Within r²SCAN, RuFeV$_{4}$ in P4/mmm, no. 123 is found to have a log moment slope with log volume of 4.21 and a hydrostatic bulk modulus of 181 GPa.